Computed values

At the PET-MAD-S 1.6 (machine-learned potential) level, trigonal MgO (magnesium monoxide) [P3m1] shows a mean κ_lat (T = 300 K) of 66.78 W m-1 K-1, a lattice thermal conductivity perpendicular to the c axis at 300 K of 73.86 W m-1 K-1, a lattice thermal conductivity parallel to c (300 K) of 52.62 W m-1 K-1 and a direction-averaged lattice contribution to the thermal conductivity at 300 K with every element isotopically pure of 73.56 W m-1 K-1. As measured, MgO (Fm-3m) has a thermal conductivity of 38 W/(m K) (polycrystal, 311 K, spectroscopically pure), a thermal conductivity of 36 W/(m K) (filler material) and a thermal conductivity of 37 W/(m K) (ceramic, 300 K). At the PET-MAD-S 1.6 (machine-learned potential) level, Mg3Ga2O6 [R3m] shows a compression modulus of 157 GPa. At the r2SCAN meta-GGA level, Cs2BaCaZnSe4 [Cm] shows an average bond length from Zn to its 4 closest atoms of 2.613 Å and an average bond length from Ca to its 4 closest atoms of 2.776 Å. According to r2SCAN meta-GGA, rhombohedral CaYIrRh₃ [R3m] has a ΔHf of -0.66 eV/atom.